Simulation summary

Within r2SCAN ΔSCF on HSE06 geometries, a Si atom (bonded to 3 O at 1.63 to 1.64 Å and 1 Si at 2.42 Å; 1.4 Å from the defect's centre; 3.9 Å into the amorphous SiO2 from the interface) at an O vacancy (charge 0; 3.1 Å into the amorphous SiO2 from the interface) in a stack of SiO$_{2}$ film on the Si(001) substrate (remark: atoms' shifts narrowly missed their lab check; one small model of the interface; the frozen core made Si's shifts 12% too large in test molecules) is found to have a Si 2p core-level shift relative to the same atom in the defect-free structure of -0.75 eV.